{"compound": "amorphous 50Al2O3·50Nb2O5", "method": "r2SCAN+rVV10", "remark": "a learned potential made the glass; this method failed its lab check; its conductivities tend to be low", "thermal conductivity (Allen-Feldman, 600 K) [W/(m·K)]": 1.10}
{"compound": "amorphous 35.3La2O3·33.1SiO2·23ZrO2·8.6Sc2O3", "method": "r2SCAN+rVV10", "remark": "a learned potential made the glass; this method failed its lab check; its conductivities tend to be low", "Allen–Feldman (AF) thermal conductivity at room temperature [W/(m·K)]": 0.720, "α(300 K) [mm²/s]": 0.331}
{"compound": "amorphous Si69P21Sr10 oxide", "method": "r2SCAN+rVV10", "remark": "a learned potential made the glass; the cells have voids", "Cahill–Pohl κ_min at room temperature [W/(m·K)]": 0.93, "high-temperature amorphous limit of thermal conductivity (Cahill–Pohl) [W/(m·K)]": 1.0, "compressional wave velocity [km/s]": 5.01, "shear-wave velocity VS [km/s]": 3.01}
{"compound": "amorphous 37Ta2O5·38.4TiO2·24.7SiO2", "method": "DFT (r2SCAN)", "remark": "a learned potential made the glass", "static relative permittivity": 15.661}